{"compound": "HZO", "space_group": "Pc", "system": "complex of gallium at the hafnium position and an interstitial hydrogen atom, polar orthorhombic phase, Hf and Zr in alternate (001) planes, charge +1, spin 1/2, about C1 symmetry, nucleus: Zr with 7 O at 2.04 to 2.28 Å, 2.14 Å from the atom with the most spin", "method": "r2SCAN on HSE06 geometries", "remark": "a lower, rearranged state exists; the sign means little, as η is near 1", "quadrupole coupling eQVzz/h of ⁹¹Zr [MHz]": 13.8}